First-principles data

A neutral Ga-on-As antisite (next to 1 B) in GaBAs2 (R3m) (28-atom cell, from the pure elements) was studied in DFT (PBE), where its E_form equals 1.5 eV. A neutral Ga-on-Al antisite in Cu2AlGaSe4 (I-4) (40-atom cell, from the pure elements) was studied in DFT (PBE), where its E_form equals 0.6 eV. A neutral Cu vacancy in B2 PdCu (Pm-3m) (32-atom cell, Cu-rich) was studied in PET-OMat-S (machine-learned potential), where its E_form equals 1.3 eV. Within DFT (PBEsol), neutral interstitial O (O_i) in monoclinic LuYSi2O7 (C2) (33-atom supercell, referenced to the pure elements) is found to have an E_form of 1.4 eV. A neutral Al vacancy (10-fold site) in BaFe2Al9 (P6/mmm) (24-atom cell, from the pure elements) was studied in DFT (PBEsol), where its E_form equals 2.2 eV. Within LAK, the neutral H interstitial (H_i) in orthorhombic Sn3HfO8 (Cmmm) (24-atom supercell, referenced to the pure elements) (remark: doubtful: it includes the strain energy of another functional's geometry) is found to have an E_form of 1.7 eV. Within revTPSS, a neutral N-on-Al antisite (N_Al) (next to 1 C and 3 N) in rhombohedral Al6C3N2 (R-3m) (33-atom supercell, referenced to the pure elements) (remark: doubtful: it includes the strain energy of another functional's geometry) is found to have an E_form of 5.3 eV. The neutral Se vacancy (V_Se) in orthorhombic Ga2ZnS2Se2 (Cmm2) (28-atom supercell, referenced to the pure elements) was studied in MACE-MPA-0 (machine-learned potential), where its E_form equals 2.4 eV.